{"compound": "Ga5AlP2Sb4", "space_group": "P3m1", "system": "In substituting for Al, 1 in 4", "method": "r2SCAN", "ΔE_sub [eV]": 0.36}
{"compound": "KLaGeSe4", "space_group": "P21", "system": "Cl substituting for Se (site 4 of 4), 1 in 16", "method": "MACE-MPA-0+D3(BJ) (machine-learned potential)", "ΔE_sub [eV]": -0.69}